DFT results

Task: estimate the HSE06 result for a neutral O interstitial in Ba2VPO7 (Cm) (33-atom cell).
Answer: largest shift of a host atom 0.803 Å

Task: estimate the PET-MAD-S 1.6 (machine-learned potential) result for orthorhombic MoNbTaP3 (Amm2, orthorhombic).
Answer: volume 15.4 Å³/atom

Task: estimate the vdW-DF3-opt1 result for tetragonal Zn3ZrHfSc (I4/mmm, tetragonal) (remark: doubtful: it includes the strain energy of another functional's geometry).
Answer: formation energy -0.31 eV/atom

Q: What does r2SCAN+D3(BJ) give for an atomically thin sheet of orthorhombic SnVS4 (Pmn21, orthorhombic) (1 layer)?
A: The formation energy is -0.68 eV/atom.

Task: estimate the PBEsol result for the tetragonal CuHfSc(100) surface (P4/nmm, tetragonal) (7.8 Å film).
Answer: surface energy 1.88 J/m2

Task: estimate the HSE06 result for the rhombohedral Ti3VC3N(11-20) surface (R3m, rhombohedral) (6.0 Å film).
Answer: density of states within about 0.2 eV of the Fermi level 0.315 states/eV per atom

Q: What does HSEsol+SOC give for the rhombohedral Zn3Mg2Se4Te(11-20) surface (R3m, rhombohedral) (6.2 Å film)?
A: The calculated smallest direct gap is 2.865 eV.

Task: estimate the BLYP result for a (100) film of TaNb2W2Mo (about 10 Å thick (on the ordered crystal's own axes), with Al for the outermost Mo).
Answer: work function 2.88 eV

Task: estimate the PET-OMAD-S (machine-learned potential) result for monoclinic Ga2In4SbP5 (C2, monoclinic).
Answer: formation energy -0.20 eV/atom

Task: estimate the optPBE-vdW result for Ta_Nb in tetragonal Al5Rh4Nb (P4/mmm, tetragonal) (1 in 4) (remark: doubtful: it includes the strain energy of another functional's geometry).
Answer: substitution energy 0.19 eV

Task: estimate the r2SCAN result for V_In× (site 3 of 5) in tetragonal Sn3GaIn12 (P4/mmm, tetragonal) (32-atom cell).
Answer: mean outward shift of the defect site's first shell of neighbours -0.092 Å and largest shift of a host atom 0.222 Å

Q: What does r2SCAN+rVV10 give for the tetragonal Sc2N(001) surface (I41/amd, tetragonal) (11.8 Å film) (remark: doubtful: it includes the strain energy of another functional's geometry)?
A: The surface energy is 1.49 J/m2.

Task: estimate the PET-OMAD-S (machine-learned potential) result for hexagonal Bi2GaHf6 (P-62m, hexagonal).
Answer: volume 21.5 Å³/atom

Task: estimate the MACE-MPA-0 (machine-learned potential) result for tetragonal CuBa2ZnO4 (P4/mmm, tetragonal).
Answer: volume 18.1 Å³/atom

Q: What does PBEsol0 give for trigonal UNa2F6 (P-3, trigonal) (remark: doubtful)?
A: The calculated widest gap near the Fermi level is 4.287 eV.

Task: estimate the rVV10 result for V_S× (site 3 of 6) in monoclinic W3NbS6Te2 (Cm, monoclinic) (24-atom cell, from the pure elements).
Answer: formation energy 2.96 eV

Q: What does N12 give for the tetragonal SnZrHf(100) surface (P4/nmm, tetragonal) (6.1 Å film)?
A: The work function is 3.49 eV.

Q: What does HSE06 give for Hg_Cu (4-fold site) in monoclinic InCu3O6 (C2/m, monoclinic) (1 in 9)?
A: The density of states within about 0.4 eV of the Fermi level is 0.073 states/eV per atom, the spin polarisation near the Fermi level is -99.95 %, the net spin moment of the cell is 11 μB and the largest spin moment on one atom is 1.065 μB.

Q: What does HSE06 give for Br_Te (site 10 of 10) in triclinic Ge2Bi2Te5 (P1, triclinic) (1 in 20) (remark: doubtful: it includes the strain energy of another functional's geometry)?
A: The substitution energy is -0.21 eV.

Task: estimate the PBEsol+SOC result for the orthorhombic Ru2GdB2(010) surface (Fddd, orthorhombic) (4.4 Å film).
Answer: work function 4.04 eV

Task: estimate the PET-OMat-S (machine-learned potential) result for orthorhombic Pt6CoFeMn8 (Fmmm, orthorhombic) (remark: not the ground state).
Answer: volume 14.4 Å³/atom

Task: estimate the r2SCAN+SOC result for V_Rh× (next to 3 Ge and 8 Zn) in hexagonal Zn4Rh2GeSi (P-6m2, hexagonal) (32-atom cell).
Answer: density of states within about 0.4 eV of the Fermi level 0.210 states/eV per atom

Q: What does HSEsol give for the hexagonal SnTiScN(10-10) surface (P63mc, hexagonal) (13.7 Å film) (remark: doubtful: it includes the strain energy of another functional's geometry)?
A: The surface energy is 2.09 J/m2.

Task: estimate the BEEF-vdW result for B5N4As (Imm2).
Answer: density of states within about 0.4 eV of the Fermi level 0.019 states/eV per atom

Task: estimate the r2SCAN result for a neutral W-on-Cr antisite in inverse trirutile Cr2WO6 (P42/mnm) (36-atom cell) (remark: not the ground state; doubtful: the moment doesn't fit the electron count, so bands are partly filled on this k-mesh).
Answer: calculated gap between filled and empty levels 0.000 eV

Task: estimate the r2SCAN result for orthorhombic Ni12CoFe3 (Amm2, orthorhombic).
Answer: net magnetic moment 1.23 μB/atom

Q: What does r2SCAN+D4 give for Hg_Ag in rhombohedral silver nitrate (R-3c, rhombohedral) (1 in 6)?
A: The net spin moment of the cell is 1 μB and the largest spin moment on one atom is 0.345 μB.

Task: estimate the r2SCAN result for V_Sc× (5-fold site) in rhombohedral Pd2Sc3 (R-3, rhombohedral) (30-atom cell, Sc-rich).
Answer: formation energy 2.41 eV

Task: estimate the r2SCAN+rVV10 result for the cubic GaInAgLa(110) surface (F-43m, cubic) (12.6 Å film).
Answer: work function 3.91 eV

Q: What does HSE12s give for a (0001)-cut slab of CuPt2 (about 13 Å thick, with Pd for the outermost Pt)?
A: The work function is 5.26 eV.

Task: estimate the PET-OMAD-S (machine-learned potential) result for Cd_In (site 4 of 6) in monoclinic ordered InP0.5Sb0.5 (Pm, monoclinic) (1 in 12).
Answer: substitution energy 0.49 eV

Task: estimate the SevenNet-0 (machine-learned potential) result for F_O in rhombohedral RuScSr2O6 (R-3, rhombohedral) (1 in 18) (remark: not the ground state).
Answer: substitution energy -1.31 eV